Formula, Symmetry, System, Theory, Remark, Result
MnAu4Ag, P4/mmm, "(101) surface, 12.5 Å film", BEEF-vdW, not the ground state, total magnetic moment per atom 0.72 μB/atom
AgCuAlGaSe4, "Pm, no. 6", -, PET-MAD-S 1.6 (machine-learned potential), -, heat of formation -0.62 eV/atom
MgNi2AuN, P4/mmm, "Sn substituting for Mg, 1 in 6", r²SCAN+SOC, -, density of states within about 0.4 eV of the Fermi energy 0.637 states/eV per atom
WCo2Ni(100) surface, "I4/mmm, no. 139", thickness t = 9.0 Å, HSE06, -, calculated bandgap energy 0.00 eV